Calculated properties

At the r2SCAN+U level, Na2MnCl4 (Pbam) (remark: without LO-TO splitting) shows a highest-frequency Γ mode without LO–TO splitting of 265 1/cm.

At the r2SCAN+rVV10 level, SrLaAuTeSe2 (Cmcm) (remark: without LO-TO splitting) shows a highest-frequency Γ mode without LO–TO splitting of 173 1/cm.

At the r2SCAN+rVV10 level, TcC3O3Cl (I-43m) (remark: without LO-TO splitting) shows a highest-frequency Γ mode without LO–TO splitting of 2117 1/cm.

At the DFT (r2SCAN) level, O6Se2Te (P2_1/c, no. 14) (remark: has imaginary modes; without LO-TO splitting) shows a highest-frequency Γ mode without LO–TO splitting of 819 1/cm.